DFT results

formula, space group, system, method, remark, result
InAl5As3Sb3, "P3m1, no. 156", -1.5% biaxial strain in the (11-20) plane, PET-OMAD-S (machine-learned potential), -, lowest optical phonon at the zone centre (negative if imaginary) 30.83 cm⁻¹
SrAgZn intermetallic, "P4/nmm, no. 129", -, r2SCAN+rVV10, -, volume 25.3 Å³ per atom
V2GaC (vanadium gallium carbide), "R3m, no. 160", -, r²SCAN, -, energy of formation -0.60 eV per atom
Cr3Si, Fm-3m, +1.6% uniaxial strain along [001], GGA-PBEsol, without LO-TO splitting, top optical phonon 389 cm⁻¹